DFT results

Cu2GdNbO8Sr2 (I4/mcm)
functional: HSE06
electronic permittivity: 4.78
refractive index: 2.19
birefringence: 0.158
reflectance below the gap: 0.138
electronic polarisability: 23.1 Å³ per formula unit

SrAg6F8 (strontium silver fluoride) (R-3)
functional: HSE06
electronic permittivity: 3.01
refractive index: 1.74
birefringence: 0.003
reflectance below the gap: 0.072
electronic polarisability: 22.5 Å³ per formula unit